Calculated properties

1. C [Fd-3m], Pd on C's site, charge +1, spin 1/2, about C3v symmetry, nucleus: Pd with 12 C at 1.85 to 2.56 Å, part of the defect, 1.86 Å from the atom with the most spin: HSE06 N↑ − N↓ in the atom's Voronoi cell 0.198 electrons, spin-up minus spin-down s occupation in the atom's PAW sphere 0.001 electrons, site-projected net spin of p character (PAW sphere) 0.072 electrons, d-projected spin magnetization within the atom's PAW sphere 0.105 electrons, f-projected spin magnetization within the atom's PAW sphere 0.001 electrons
2. single Co adatom at a close-packed step of Mo(110): PBEsol (remark: the same calculation in r2SCAN+rVV10 missed its lab check on metal adatoms; functionals disagree on its spin) ΔE_ads at the bottom of the step, from the free atom (negative for exothermic adsorption) -5.671 eV
3. free-standing (010) slab of polar orthorhombic (Pca21) ZrO₂ with 6 cation layers, polar axis c, 2×1 cell, bare, doped with 1 Al for Zr and 1 interstitial H per 54 Å² cell, dopants in the middle layers: PBEsol on r2SCAN+rVV10 geometries (remark: not checked against measurements) solution energy (corundum and H₂O consumed, monoclinic ZrO₂ formed) 0.291 eV per Al, size of the change in the vacuum-level discontinuity caused by doping 0.11 eV
4. hydroxylated monoclinic ZrO2(-111), with 2.3 terminal OH, 2.3 bridging OH and 2.3 H2O per nm², surface O atom (bonded to H and Zr, and to Zn of the adsorbate; level with the adsorbate-free surface's top heavy atom) beside the adsorbed product of the step O-H* + ZnEt2 → O-ZnEt* + C2H6, coverage 0.75 per nm²: r2SCAN ΔSCF on r2SCAN+rVV10 geometries (remark: its lab check passed, but had no case like this; the product may have lower forms) BE(O 1s) relative to E_vac of the surface prior to adsorption (single-line experimental calibration) 535.91 eV, ΔEB(O 1s) relative to the substrate line 1.40 eV, initial-state contribution to the O 1s core-level shift relative to the substrate peak 0.11 eV, ΔBE_final(O 1s) vs. substrate peak 1.29 eV